First-principles data

Q: What does r2SCAN molecular dynamics give for the recoil ejection of CuCl from the surface of surface obtained by adding 9.1 Cl atoms per nm² to bare Cu(111) (recoil of 5.297 eV along the outward normal given to the entire CuCl group with the ligands it shares with neighbours, 9 Cu–Cu, 2 Cu–Cl and 2 Cl–Cu surface bonds, Cu 1.60 Å beneath the top atom, cell area 0.66 nm², 0 K, one trajectory)?
A: The force pulling the CuCl back (at 150.13 fs) is 0.91 eV/Å, the force pulling the CuCl back (at 181.39 fs) is 0.94 eV/Å, the force pulling the CuCl back (at 221.58 fs) is 0.69 eV/Å and the force pulling the CuCl back (at 270.7 fs) is 0.33 eV/Å.